* clean TiN (100) facet, reaction ZrCp(NMe2)3 → Zr(C5H5)(NMe2)2* + NMe2* (ZrCp(NMe2)3 = (cyclopentadienyl)tris(dimethylamido)zirconium) at a full inhibitor layer of aniline (bound by aniline → C6H6N* + ½ H2; 4.5 per nm²), 10 Pa gas pressure, 1.78 nm² cell: transition-state theory on rev-vdW-DF2//r²SCAN+rVV10 (remark: not checked against measurements; from a constrained structure, not a true saddle; the inhibitors move aside, over an unknown barrier; with estimated vibrations) log10 of the reactive uptake coefficient at 250 °C -55.9
* OH-terminated monoclinic HfO2(-111) (2.3 terminal and 2.3 bridging OH nm⁻²), reaction Mo(CO)6 → Mo(CO)5* + CO, 10 Pa gas pressure, 1.31 nm² cell: transition-state theory on rev-vdW-DF2//r²SCAN+rVV10 (remark: this method missed its lab check on sticking probabilities; with estimated vibrations) base-10 logarithm of the per-site net rate in s⁻¹ at 150 °C, assuming no competing reactions -9.0, base-10 logarithm of the per-site net rate in s⁻¹ at 250 °C, assuming no competing reactions -7.3, base-10 logarithm of the per-site net rate in s⁻¹ at 350 °C, assuming no competing reactions -6.2, base-10 logarithm of the per-site net rate in s⁻¹ at 450 °C, assuming no competing reactions -5.4
* a-SiO2 slab with 4.1 surface OH per nm², reaction O-[C10H23Si]* + HfCp(NMe2)3 → O-Hf(C5H5)(NMe2)2* + [C10H23Si]NMe2 (HfCp(NMe2)3 = (cyclopentadienyl)tris(dimethylamido)hafnium) at a full inhibitor layer of (dimethylamino)dimethyl(octyl)silane (bound by SiMe2(nOct)(NMe2) + H* → SiC10H23* + C2H7N; 2.8 per nm²), 10 Pa gas pressure, 1.45 nm² cell: transition-state theory on ωB97M-V//r²SCAN+rVV10 (remark: not checked against measurements; a higher saddle may lie on the way; a spectator ligand has slipped on or left its metal; an unconfirmed saddle; one patch of a glass that a learned potential made; the separated products may be too high; the slab has a lower form; with estimated vibrations) base-10 logarithm of the per-site net rate in s⁻¹ at 150 °C, assuming no competing reactions -30.0, base-10 logarithm of the per-site net rate in s⁻¹ at 250 °C, assuming no competing reactions -25.2, base-10 logarithm of the per-site net rate in s⁻¹ at 350 °C, assuming no competing reactions -21.9
* (2×1)-O/W(110) with 1/2 ML of O at 3-fold sites, tricarbonyl(trimethylenemethane)ruthenium adsorbed on a full inhibitor layer of aniline (bound by aniline → C6H6N* + ½ H2; 3.5 per nm²), 10 Pa gas pressure, 1.70 nm² cell: transition-state theory on optB88-vdW//r²SCAN+rVV10 (remark: not checked against measurements; with estimated vibrations) log10 θ_eq of the intact molecule at 250 °C, neglecting reactions -9.2
* clean (111) facet of Cu, SiH3(NSi2H6) adsorbed on a full inhibitor layer of butanethiol (bound by BuSH → C4H9S* + ½ H2; 6.1 per nm²), less one molecule per cell,, 1.48 nm² periodic slab model: optB88-vdW//r²SCAN+rVV10 (remark: not checked against measurements) energy change on adsorption of the intact molecule (negative if bound) -0.65 eV